Crystal & System & Theory & Remark & Result \\
\hline
Zn-doped, O-deficient tetragonal Hf0.5Zr0.5O2 (P42/nmc) with Zn on 6.25% of cation sites and compensating vacancies on 3.12% of O sites & zero external stress, random alloy modelled by one Hf15Zr15Zn2O62 SQS & PBEsol & the same calculation in r2SCAN+rVV10 missed its lab check & one third of the trace of the static dielectric tensor at fixed strain 43.4; smallest principal component of the clamped static dielectric tensor 21.4; second-largest principal static permittivity at constant strain 43.1; largest principal static εr at constant strain 65.7 \\
amorphous SiO2 surface with an OH density of 4.1 nm⁻² & reaction C4H11O2Si* + H* → C4H10 + H2O2Si* at a full inhibitor layer of butyltrihydroxysilane (bound by Si(nBu)(OH)3 + H* → SiC4H11O2* + H2O; 2.8 per nm²), 1.45 nm² surface unit cell & transition-state theory on r²SCAN+rVV10 & this method missed its lab check on layers' densities and losses; a higher saddle may lie on the way; one patch of a glass that a learned potential made; the slab has a lower form; with estimated vibrations & log10 of the forward pre-exponential factor (in s⁻¹) at 250 °C 12.9; log10(kf/s⁻¹) at 250 °C -9.9 \\
clean Ge(001)-2×1 & reaction AsH3(g) → AsH2* + H* (dissociative adsorption; AsH2 goes to the Ga atom and H to the Ge atom) at the two atoms of one dimer (bare Ge and bare Ga), 2.56 nm² cell & HSE06-D3(BJ)//r²SCAN+rVV10 & not checked against measurements & ΔE_rxn from the separated reactants to the product -1.35 eV \\
amorphous Ga2O3 (a-Ga2O3) & O atom (bonded to 3 Ga; 2.48 Å from the defect) at interstitial H (charge -1; as a hydroxyl; nearest metals Ga at 2.4 Å, Ga at 2.5 Å, Ga at 2.5 Å, Ga at 2.6 Å and Ga at 2.9 Å) & r2SCAN & such values missed their lab check; a learned potential made the glass; metals trap two of the electrons, and in HSE06 such forms are almost never as stable as charge +1; the sign means little, as η is near 1 & oxygen-17 quadrupolar coupling C_Q -4.08 MHz; electric field gradient asymmetry parameter 0.98 \\
gaseous TeH(NEtMe)⁻ & doublet, in loosely held pieces, anion of: (ethylmethylamido)hydridotellurium & ωB97X-D3(BJ) & - & ZPE 3.059 eV \\
clean molybdenum (110) surface & reaction MoO2Cl2 → MoO2Cl2* (between the inhibitors) at a full inhibitor layer of ethanethiol (bound by EtSH → C2H5S* + ½ H2; 5.9 per nm²), supercell area 1.54 nm², p_gas = 10 Pa & transition-state theory on rev-vdW-DF2//r²SCAN+rVV10 & not checked against measurements; from a constrained structure, not a true saddle; the adsorbed precursor is ionized, so this holds only at about one per cell; the inhibitors move aside, over an unknown barrier; the top may be a constrained point on the way into the layer; with estimated vibrations & base-10 logarithm of the per-site net rate in s⁻¹ at 250 °C, assuming no competing reactions -1.6; base-10 logarithm of the per-site net rate in s⁻¹ at 400 °C, assuming no competing reactions -1.3; base-10 logarithm of the per-site net rate in s⁻¹ at 550 °C, assuming no competing reactions -1.1 \\
the second transition state in the aqueous cleavage of the Si-O bond of Si(OH)F2-OSi(OH)3 (a cluster model of SiO2) by water (helped by H3PO4) & 3 further explicit waters, etchant at 1 mol/L, associative path; at this point: H transfer & ωB97M-V/SMD//B3LYP-D4 & - & WBI(Si–O_leaving) 0.65; intrinsic atomic orbital (IAO) charge on the Si center 1.97 e; IAO partial charge of the leaving oxygen atom -1.02 e \\
Si3N4 on Si(001) & Si atom (bonded to 4 Si at 2.34 to 2.36 Å; 2.6 Å from the defect's centre; 7.8 Å into the Si from the interface) at interstitial H (charge -1; 8.1 Å into the Si from the interface) in a stack & PBEsol ΔSCF on HSE06 geometries & atoms' shifts narrowly missed their lab check; one small model of the interface; the frozen core made Si's shifts 12% too large in test molecules & Si 2p CLS vs. the same atom with the defect absent -0.47 eV; Si 2p core-level shift in the initial-state approximation, with respect to the same atom in the absence of the defect -0.43 eV; final-state contribution to the Si 2p core-level shift relative to the same atom without the defect -0.04 eV \\
orthorhombic antipolar Hf0.5Zr0.5O2 (space group No. 61, Pbca) containing cerium on 6.25% of its cation sites & +2% biaxial strain relative to the polar phase's (001) plane, lowest-energy orientation for this phase, one Hf15Zr15Ce2O64 SQS cell & PBEsol & not checked against measurements & shortest edge length of the pseudo-cubic unit cell 4.955 Å; middle pseudocubic lattice parameter 5.162 Å; largest of the three pseudocubic cell lengths 5.366 Å \\
reaction Ti(CH3NCH2)(N(CH3)2)Cl2* → Ti(N(CH3)2)Cl2* + CH3NCH2* on N/Ti-terminated TiN(100) & - & rev-vdW-DF2 & - & titanium-carbon distance in the activated complex (bond being broken) 3.49 Å; abs(ν_imag) at the TS, rigid slab 45 cm⁻¹; net Bader charge of the adsorbate at the transition state -0.71 e; ΔZPE‡ (forward) -0.03 eV \\
fluorinated wurtzite ZnO (10-10) surface with an F coverage of 11.9 nm⁻² & ligand transfer F* + Sn(acac)2 → acac* + SnF(acac), which hands acac to a top Zn atom (originally bonded to 4 F and 1 O), surface unit cell of 1.34 nm² & rev-vdW-DF2//r²SCAN+rVV10 & not checked against measurements; the product has a lower form; the surface is metastable, as it has a lower form & overall reaction energy, separated reactants to separated products -0.21 eV; ΔE_des of the gaseous product 1.58 eV \\
beta-trisilicon tetranitride & O_i center, total magnetization (μB): 1 for q = +1, 0 for q = 0, metastable minimum for q = 0 & DD-r²SCAN & - & (+1/0) charge transition level above the VBM 1.33 eV; (+1/0) charge transition level below the CBM 5.62 eV \\